DFT results

Ag3Ca3F18La2V (Pm, no. 6) / r2SCAN (remark: the magnetic order is undecided) / magnetization M 0.07 μB per atom
BaDyFe4O7 (P1, no. 1) / r2SCAN+U / bulk modulus K 111 GPa
As4Be2SiSn (I-4, no. 82) / r2SCAN+rVV10 / bulk modulus K 77 GPa
FeKMo2O8 (C2/c, no. 15) / r2SCAN+U / atomic volume 16.6 A^3/atom
Hf2N4Ti3 (P-3m1, no. 164) / r2SCAN+rVV10 / E_form -1.81 eV/atom
AlBiCdTe (R3m, no. 160) / r2SCAN (remark: no self-trapped carrier was found) / energy gain upon hole self-trapping 0.00 eV
BaCaO6Ti2 (Amm2, no. 38) / r2SCAN+rVV10 / crystallographic density D_x 5.06 g/cc / decomposition energy (negative if stable) 35 meV atom⁻¹ / energy of cohesion 6.60 eV/atom
Nb2O8TiZn (P2, no. 3) / r2SCAN+rVV10, without spin-orbit coupling, over all directions / effective mass of electrons 3.75 mₑ
(110)-oriented CoNiTi2 surface (P4/mmm, no. 123) / r2SCAN / E_ads(H) from r2SCAN -0.92 eV / E_ads(O) from r2SCAN -2.76 eV / r2SCAN adsorption energy of H relative to that of O 1.83 eV
(110)-oriented BeGeN2 surface (Pna2_1, no. 33) / r2SCAN / γ_surf 2.10 J m-2
Ru5Sc6 (Immm, no. 71) / r2SCAN / atomic volume 17.7 A^3/atom
Nb5W4 (I4/mmm), (109) surface / r2SCAN / γ_surf 2.80 J m-2
HfMn6Si6 (P6/mmm) / r2SCAN / mean E_vac for a set of vacancies 2.28 eV
(20-3)-oriented Ge3N2Th4 surface (C2/m, no. 12) / r2SCAN / γ_surf 0.96 J m-2
YPd5Al2 (I4/mmm) / r2SCAN / bulk modulus K 148 GPa
γ-Nb4N3 (I4/mmm), (100) surface / r2SCAN / H2 adsorption energy ΔE_ads in the molecular state from r2SCAN -0.38 eV
CuInSeS (I212121) / r2SCAN / shear modulus 25 GPa / elastic modulus (E) 67 GPa
Ga2GeTe (I-42d, no. 122), carriers: electrons / HSE06 with spin-orbit coupling where it matters, at 300 K / electron density-of-states effective mass (HSE06) 0.06 mₑ
scheelite-type EuMoO4 / HSE06 / E_form -2.54 eV/atom
Na2AuAs (Cmcm) / r2SCAN+rVV10 / E_form -0.57 eV/atom
Sc5Ge2 (C2/c), (100) surface / r2SCAN+rVV10 / γ_surf 1.53 J m-2
Sc2Ir5B3 (P4/mbm), (001) surface / r2SCAN (remark: perhaps lowered by a distortion) / γ_surf 2.06 J m-2
C2SiTa4 (Cmcm, no. 63), dilute Ge dopant / r2SCAN / enthalpy of dissolution per Ge atom 0.34 eV / Ge solution enthalpy at saturation 0.34 eV / V(cell with one Ge solute) − V(pristine cell) 1.9 Å³
2H-NbTe2 / r2SCAN+rVV10 / E_exf per unit area 22.1 meV/Å² / non-dispersion part of the exfoliation energy 3.99 meV/Å²